With r2SCAN, we obtain for Mg1 N3 P1 Zn1 (Cm) (1/1 superlattice) a mean atomic volume of 10.6 A^3/atom.
With PBEsol, we obtain for cubic BaNbO₃ a ΔHf of -2.97 eV/atom.
Calculations on RhIn2 (Fm-3m) with PBEsol yield a density of states within about 0.4 eV of the Fermi energy of 0.498 states/eV per atom.
Calculations on Au1 Ba1 Ga1 (Pnma) with HISS yield a calculated bandgap of 0.00 eV.